DFT results

The etch step F2(g) → F (on a further Si) + F (on its neighbour Si and a further Si), with the surface's Si-Si parted (the first reaction of F2 near the Si-Si back bond of (*Si)2SiF2; once the site has reacted with 1 F2) on mono-F-terminated Si(111), one F per top-layer Si (surface area of 1.15 nm² per cell) was studied in rev-vdW-DF2//r²SCAN+rVV10 (remark: not checked against measurements; an adsorbed atom starts beneath the surface), where its adsorption energy before reaction (negative if bound) equals -0.08 eV and its reaction energy (from the separated reactants to the product) equals -5.34 eV. Within scalar-relativistic CCSD(T), an isolated N⁰–Ga⁰ atom pair (lowest-energy electronic solution found, vs. two non-interacting atoms) (remark: not checked against measurements) is found to have an interaction energy (0.125 Å apart) of 10349.0 eV, an interaction energy (0.15 Å apart) of 7454.4 eV, an interaction energy (0.2 Å apart) of 4224.0 eV, an interaction energy (0.25 Å apart) of 2636.8 eV, an interaction energy (0.3 Å apart) of 1776.5 eV and an interaction energy (0.35 Å apart) of 1243.7 eV. 3-layer WSe$_{2}$ with AbA BaB AbA stacking (atomic planes listed from the bottom, A/B/C for anions and a/b/c for cations) was studied in optB86b-vdW (remark: not checked against measurements), where its valence band maximum relative to the vacuum above equals -5.105 eV and its conduction band minimum relative to the vacuum above equals -3.940 eV. Within r²SCAN+rVV10, a shorted TiN/BaTiO$_{3}$/TiN ferroelectric capacitor (tetragonal P4mm film, all layers (001)-oriented) (16 cation planes thick, ending in TiO2 below and BaO above, rock-salt TiN strained to fit the film, abrupt single-domain model, polarized toward the top interface, at the interface that the polarization points away from) (remark: not checked against measurements; the electrode is strained by up to 6.1%) is found to have an areal density of contacts from the film's O to the electrode's Ti of 12.7 per nm², a shortest length of contacts from the film's O to the electrode's Ti of 2.02 Å, a mean length of contacts from the film's O to the electrode's Ti of 2.03 Å, an areal density of contacts from the film's Ti to the electrode's N of 6.4 per nm², a shortest length of contacts from the film's Ti to the electrode's N of 2.14 Å and a mean length of contacts from the film's Ti to the electrode's N of 2.14 Å. A Si atom (bonded to 4 Si at 2.38 to 2.54 Å; 1.4 Å from the defect's centre; 0.3 Å into the Si0.75Ge0.25 from the interface) at an O vacancy (charge 0; 0.9 Å into the amorphous SiO2 from the interface) in a stack of SiO$_{2}$ on Si$_{0.75}$Ge$_{0.25}$(110) biaxially strained to the Si lattice constant was studied in HSE06 ΔSCF (remark: atoms' shifts narrowly missed their lab check; one small model of the interface; the frozen core made Si's shifts 12% too large in test molecules), where its core-level Si 2p binding-energy shift (relative to the same atom without the defect) equals -0.60 eV. A Zn atom (neighbours O at 1.90, 1.92 and 1.94 Å; nearest metal Zn at 2.91 Å; 2.26 Å from the defect) at an O vacancy (charge +2; the missing O was bonded to 1 Ga and 3 Zn; nearest metals Zn at 2.3 Å, Zn at 2.4 Å, Ga at 2.7 Å, Zn at 2.7 Å and Zn at 3.2 Å) in gallium zinc oxide (amorphous, 1 Ga per 5 Zn) was studied in HSE06 ΔSCF on r²SCAN geometries (remark: not checked against measurements; a learned potential made the glass; without the cell's charged background, about 0.2 eV higher per unit of positive charge), where its core-level Zn 2p binding-energy shift (relative to its element's mean in the defect-free film) equals 1.36 eV. gaseous hmds (name: bis(trimethylsilyl)aminyl radical) was studied in binary-encounter-Bethe (BEB) theory on Hartree-Fock orbitals with an ωB97M-V threshold, where its peak total electron-impact ionization cross section equals 24.9 Å². Within r²SCAN-D4//ωB97X-D3(BJ), the gas-phase dissociative electron attachment e⁻ + Si(iPr)F3 → Si(iPr)F2 + F⁻ (remark: not checked against measurements) is found to have a thermochemical threshold energy at 0 K of 3.57 eV. Within B2GP-PLYP-D3(BJ)//ωB97X-D3(BJ), the gas-phase ion-pair formation e⁻ + MoCl5 → MoCl4⁺ + Cl⁻ + e⁻ (remark: not checked against measurements) is found to have a thermochemical threshold energy at 0 K of 7.11 eV. Within rev-vdW-DF2 on r²SCAN+rVV10 geometries, the reaction Si-O + HF → Si-F + H-O of one molecule with one Si-O bond in a-SiO$_{2}$ (for one 1.65 Å Si–O bond selected for low product energy, attacked Si coordinated by 4 O, leaving O by 2 Si, Si–O–Si angle 157°) (remark: not checked against measurements; a learned potential made the glass) is found to have an energy of the molecule beside the bond before it reacts (relative to the free gas and the empty glass) of -0.19 eV. Within HISS, a C dangling bond with three Si neighbors and an added F atom near the 4H-SiC(11$\bar{2}$0)/SiO$_{2}$ interface (depth 0.9 Å in 4H-SiC, interface 1) (remark: one site in one model; the site was built around H, so may be tight; a lower structure may be missing; not checked against measurements) is found to have a binding energy (positive if bound) relative to a free F atom (charge 0 before and after) of 3.61 eV, a binding energy (positive if bound) relative to a free F atom (Fermi level at the VBM of 4H-SiC) of 3.61 eV, a binding energy (positive if bound) relative to a free F atom (Fermi level at mid-gap of 4H-SiC) of 3.61 eV and a binding energy (positive if bound) relative to a free F atom (Fermi level at the CBM of 4H-SiC) of 2.27 eV. The reaction O-H* + Hf(NMe2)4 → O-Hf(NMe2)3* + HNMe2 (Hf(NMe2)4 = tetrakis(dimethylamido)hafnium) at a full inhibitor layer of acetylacetone (enol) (bound by Hacac + OH* → C5H7O2* + H2O; 3.3 per nm²) on amorphous HfO$_{2}$ film surface with an areal OH density of 6.7/nm² (1.19 nm² surface unit cell, gas-phase pressure of 10 Pa) was studied in transition-state theory on HSE06-D3(BJ)//r²SCAN+rVV10 (remark: not checked against measurements; a surface atom is drawn up, over an unknown barrier; from a constrained structure, not a true saddle; one patch of a glass that a learned potential made; the top may be a constrained point on the way into the layer; the true top may be higher; with estimated vibrations), where its log10 of the net rate per site in s⁻¹, ignoring competing reactions (150 °C) equals -24.7, its log10 of the net rate per site in s⁻¹, ignoring competing reactions (250 °C) equals -21.0 and its log10 of the net rate per site in s⁻¹, ignoring competing reactions (350 °C) equals -18.5.